Computed values

surface step HCOOH* + I* → HCOO* + HI* on an Mo(110) slab carrying 5.3 preadsorbed I atoms per nm², surface cell area 1.12 nm² by rev-vdW-DF2 (remark: not checked against measurements; the layer rearranges into a higher form than its reference, and a lower one may exist) -> reaction energy relative to isolated adsorbed species, without coadsorbate interactions 0.69 eV
CHCCHCHO(ads) → CHCHCCH(ads) + O(ads) on the Rh(100) surface by r²SCAN+rVV10//rev-vdW-DF2 (remark: not checked against measurements) -> reaction energy relative to isolated adsorbed species, without coadsorbate interactions -0.13 eV
reaction SiH2I2* → SiH2I* + I* on Si-terminated CoSi2(111) precovered with 2.7 Me-amd per nm², 1.49 nm² cell, Me-amd: N,N'-dimethylacetamidinate by RPBE//rev-vdW-DF2 (remark: not checked against measurements; the layer rearranges into a lower form than its reference; an adsorbed state may be short-lived; the layer has a lower arrangement that the search missed) -> reaction energy relative to isolated adsorbed species, without coadsorbate interactions -0.74 eV
the reaction HF* + O* → OH* + F* on Pt(111) by rev-vdW-DF2 (remark: not checked against measurements) -> reaction energy relative to isolated adsorbed species, without coadsorbate interactions 0.52 eV
H-terminated Ge(100)-(2×1) (one H per dimer atom), etch step (*Ge)GeCl3 → *GeCl + GeCl2(g) (GeCl2 leaving; once the site has reacted with 2 HCl), 1.28 nm² surface cell by RPBE//r²SCAN+rVV10 (remark: not checked against measurements; may include the relief of strain in an etched pit) -> reaction energy with the products still on the surface, before desorption -0.02 eV
CH3CH2I* → CH2CH2I* + H* step on the (0001) facet of Ru precovered with 2.9 TMM per nm², 1.02 nm² cell, tmm: trimethylenemethane by optB88-vdW//rev-vdW-DF2 (remark: not checked against measurements; an adsorbed state may be short-lived) -> reaction energy relative to isolated adsorbed species, without coadsorbate interactions 0.88 eV